First-principles data

When ScGaO3 in C2/c is calculated with DFT-r2SCAN, the specific heat at constant volume at 298 K is 0.569 kJ/(kg K). When Gd2NCl3 in Pbcn (at 300 K) is calculated with DFT-r2SCAN, the median mean free path of heat carriers is 6.6 nm, the median group speed of heat-conducting phonon modes is 2.3 km s⁻¹ and the median relaxation time τ of the heat carriers is 3.5 ps. When LaIrAs in I4_1md is calculated with DFT-r2SCAN, the median phonon energy weighted by contribution to the resistivity at 77 K is 8.9 meV. We ran r2SCAN+rVV10 on Sr4PbI4 in C2/m and found that its first moment of the normalized strontium partial phonon density of states is 99 1/cm, its first moment of the normalized lead partial phonon density of states is 76 1/cm and its first moment of the normalized iodine partial phonon density of states is 62 1/cm. We ran r2SCAN+U on Ba2La2NiTe2O12 in R-3 and found that its first moment of the normalized barium partial phonon density of states is 101 1/cm, its first moment of the normalized lanthanum partial phonon density of states is 132 1/cm, its first moment of the normalized nickel partial phonon density of states is 207 1/cm, its first moment of the normalized tellurium partial phonon density of states is 260 1/cm and its first moment of the normalized oxygen partial phonon density of states is 414 1/cm. We ran PBEsol + SOC on CuAuSn in I4/mmm and found that its rms Fermi velocity is 1.04 ×10⁶ m/s, its logarithmic average phonon frequency ω_log is 7.7 meV, its Allen–Dynes root-mean-square phonon frequency ω_2 is 10 meV, its λ⟨(ħω)²⟩ is 47 meV², its energy below which phonons contribute 50% of the EPC constant λ is 7.0 meV and its maximum phonon energy is 25 meV. When conduction electrons in Sr3Al2Ge4 in C2/m is calculated with HSE06 + SOC, the maximum S²σ/τ at 900 K for abs(S) ≥ 100 μV/K is 58 ×10¹⁰ W/(m K² s). We ran DFT-r2SCAN on RhSF in P3m1 (remark: signs depend on the cell's orientation) and found that its NLO coefficient d22 is 59.0 pm/V, its NLO coefficient d31 is 26.6 pm/V and its NLO coefficient d33 is -19.6 pm/V.